- amorphous HfO2 surface at a coverage of 6.7 OH per nm², surface O atom (bonded to 2 H and Hf; donating 2 H bonds to O; 1.4 Å below the adsorbate-free surface's top heavy atom) beside intact adsorbed CF3COOH, at a coverage of 0.84/nm²: r²SCAN ΔSCF on r²SCAN+rVV10 geometries (remark: its lab check passed, but had no case like this; one small patch, and a learned potential made the glass; at best metastable, as a reacted form is lower; a bond of the surface opens) O 1s binding energy (referenced to the vacuum level of the adsorbate-free surface, calibrated to one measured line) 537.49 eV, O 1s relative binding energy (substrate line set to zero) 3.14 eV, O 1s CLS in the initial-state approximation, relative to the substrate peak 1.64 eV, ΔBE_final(O 1s) vs. substrate peak 1.50 eV
- hydroxylated α-cristobalite SiO2(101) (single silanols, 4.9 OH/nm²), surface O atom (bonded to Si, and to Hf of the adsorbate; 0.3 Å below the adsorbate-free surface's top heavy atom) beside the adsorbed product of the step O-Hf(NEtMe)3* + Me2NNH2 → O-Hf(NEtMe)2(NHNMe2)* + HNEtMe (earlier: Hf(NEtMe)4 binds at O-H and loses NEtMe as HNEtMe), at a coverage of 0.61/nm²: r²SCAN ΔSCF on r²SCAN+rVV10 geometries (remark: its lab check passed, but had no case like this; the product may have lower forms) O 1s binding energy (referenced to the vacuum level of the adsorbate-free surface, calibrated to one measured line) 536.17 eV, O 1s relative binding energy (substrate line set to zero) -1.80 eV, O 1s CLS in the initial-state approximation, relative to the substrate peak -1.11 eV, ΔBE_final(O 1s) vs. substrate peak -0.69 eV
- clean (100)-oriented TiN surface, O atom (bonded to C, and to Ti of the surface) of intact adsorbed acetone, at a coverage of 0.86/nm²: RPBE ΔSCF on r²SCAN+rVV10 geometries (remark: its lab check passed, but had no case like this) oxygen 1s electron binding energy below the Fermi level after calibration against a single experimental peak 530.44 eV
- amorphous Al2O3 surface at a coverage of 7.2 OH per nm², surface O atom (bonded to H, and to C of the adsorbate; 1.6 Å above the adsorbate-free surface's top heavy atom) beside reacted CO2 (turned into CHO3 (with OH from the slab, on Al)), at a coverage of 0.90/nm²: r²SCAN ΔSCF on r²SCAN+rVV10 geometries (remark: one small patch, and a learned potential made the glass; the surface is metastable, as it has a lower form; other products may be lower) O 1s binding energy (referenced to the vacuum level of the adsorbate-free surface, calibrated to one measured line) 539.48 eV, O 1s relative binding energy (substrate line set to zero) 3.45 eV, O 1s CLS in the initial-state approximation, relative to the substrate peak 2.08 eV, ΔBE_final(O 1s) vs. substrate peak 1.37 eV